VASP (PBEsol, Makov-Payne) predicts that VO3 (threefold site) adjacent to Ti and Sc in HfO2 with Δμ(O) = −4.5 eV (remark: Fermi level 2 eV below the conduction edge) has a defect formation energy of 0.909 eV.